First-principles data

Calculations on a sheet of boron monoselenide (BSe) in Fmm2 (1 layer) with DFT (LDA) yield an ionisation energy of 5.90 eV.
Calculations on the (010) face of RuSbAs in P21/c (12.8 Å film) with hybrid DFT (HSE06) yield an ionisation energy of 5.24 eV.
With DFT-PBEsol, we obtain for the (100) face of ordered CuIn0.5Al0.5S2 in I-42m (13.5 Å film) an ionisation energy of 4.77 eV.
Calculations on the (001) face of ordered Sn0.5Ge0.5 in P21 (15.1 Å film, hydrogen-capped) with DFT (r2SCAN) yield an ionisation energy of 5.01 eV.
With TASK, we obtain for the (001) surface of Sn2GeSi in P21/m (14.0 Å film, hydrogen-capped) an ionisation energy of 4.55 eV.
Calculations on the (010) face of RbVCl6 in C2/m (17.2 Å film) with TM yield an ionisation energy of 7.22 eV.
With DFT (r2SCAN), we obtain for the (001) face of Zn2ZrF8 in C2/m (8.5 Å film) an ionisation energy of 8.53 eV.
With LDA+U, we obtain for the (110) face of Cs2NaCrF6 in Fm-3m (9.2 Å film) an ionisation energy of 5.76 eV.
Calculations on the (010) face of FeSbSe in P21/c (12.1 Å film) with DFT (r2SCAN) yield an ionisation energy of 4.77 eV.
Calculations on the (11-20) face of BeCdSSe in P3m1 (17.1 Å film) with r²SCAN+rVV10 yield an ionisation energy of 5.29 eV.
Calculations on oxygen-site selenium (Se(O)) in a sheet of Ge2O3 (1 in 18) with DFT (LDA) (remark: doubtful) yield an ionisation energy of 5.90 eV.
Calculations on a (001) film of germanium dioxide (GeO2) (about 10 Å thick, with Te for the outermost O) with HSEsol yield an ionisation energy of 6.12 eV.
Calculations on the (11-20) face of ordered In0.5Al0.5P0.75As0.25 in P3m1 (8.1 Å film) with hybrid DFT (HSE06) yield an ionisation energy of 5.97 eV.
With DFT (r2SCAN), we obtain for the (001) face of Tl2HgBr4 in C2/m (22.2 Å film) an ionisation energy of 6.05 eV.
With SOGGA, we obtain for the (010) face of CaBi2O4 in C2/m (8.8 Å film) an ionisation energy of 4.84 eV.
With r²SCAN+rVV10, we obtain for the neutral antimony vacancy (V(Sb)) (3-fold site) in a sheet of antimony trisulfide (Sb2S3) (30-atom cell) (remark: doubtful) an ionisation energy of 5.79 eV.
With r²SCAN+SOC, we obtain for the (100) face of SrScSn in P4/nmm (9.5 Å film) an ionisation energy of 3.00 eV.
Calculations on the (100) surface of LaSeO3F in P-1 (9.2 Å film) with TM yield an ionisation energy of 6.96 eV.
With HSE03, we obtain for the (001) face of BaAg2HfSe4 in I222 (12.7 Å film) an ionisation energy of 5.45 eV.
Calculations on the (110) face of NaLi2Sb in Fm-3m (12.0 Å film) with DFT (r2SCAN) yield an ionisation energy of 3.87 eV.
With DFT (LDA), we obtain for the (110) face of SrV3O8 in C2/m (14.0 Å film) an ionisation energy of 4.79 eV.
Calculations on a sheet of ordered Sn0.5Ge0.5Se in P21/m (2 layers) with optB86b-vdW yield an ionisation energy of 4.76 eV.
Calculations on the (100) face of CdZn2SSe2 in I-4m2 (6.0 Å film) with hybrid DFT (HSE06) yield an ionisation energy of 6.15 eV.
Calculations on carbon-site silicon (Si(C)) in a sheet of CoC4N2H4Cl2 (1 in 8) with HISS (remark: doubtful: the run may have ended in a false, metastable or unconverged electronic or spin state) yield an ionisation energy of 6.67 eV.